Formula, Space group, System, Theory, Result
MgBeGe2As4, I-4, temperature: 300, Boltzmann equation in the hybrid HSE06, "average lattice thermal conductivity at 300 K from the Boltzmann transport equation (HSE06) 25.58 W/m·K; κ_L along the lowest-κ direction at 300 K (HSE06, BTE) 24.95 W/m·K; max/min LTC anisotropy at 300 K (DFT-HSE06 + BTE) 1.04; mode-averaged relative phonon linewidth ⟨Γ/ω⟩ (HSE06 + BTE, 300 K) 0.52 %; relative coherence contribution to the lattice thermal conductivity at 300 K (BTE, HSE06) 0.21 %"
Bi1 Cl2 Nd1 O2, P4/nmm, temperature: 300, Boltzmann equation in the hybrid HSE06+D3, "average lattice thermal conductivity at 300 K from the Boltzmann transport equation (HSE06) 2.79 W/m·K; κ_L along the lowest-κ direction at 300 K (HSE06, BTE) 1.00 W/m·K; max/min LTC anisotropy at 300 K (DFT-HSE06 + BTE) 3.70; mode-averaged phonon linewidth normalized by frequency at 300 K with the HSE06 hybrid functional 3.3 %; off-diagonal share of the phonon thermal conductivity at 300 K calculated with HSE06 8.04 %"